First-principles data

According to PW6B95-D3(BJ)//ωB97X-D3(BJ), the product complex of the gas-phase ligand exchange RuCl4 + Zn(C2H5)2 → Ru(C2H5)Cl3 + Zn(C2H5)Cl (singlet) (remark: not checked against measurements; a ground state's spin is unsure) has an enthalpy at 298 K relative to the separated reactants of -233.8 kJ/mol.